Simulation summary

Calculations on CuAu-I ordered InGaAs2 with G0W0@r2SCAN yield a theoretical minimum direct gap minus fundamental gap from G0W0, excluding exciton binding of 0.00 eV.
Calculations on BaCaSn [Pnma] with G0W0@r2SCAN yield a theoretical minimum direct gap minus fundamental gap from G0W0, excluding exciton binding of 0.06 eV.